DFT results

Li2Al2SiO6 (C222)
functional: derived from AFQMC on cohesion (with the RPA's size correction)
correlation energy contribution to cohesion: 1.65 eV per atom

cubic Na2S
functional: r2SCAN+rVV10
shear modulus G: 20 GPa
E: 49 GPa